* Ti4CN3 (space group Pmmm): PBEsol cell volume per atom 9.4 Å3/atom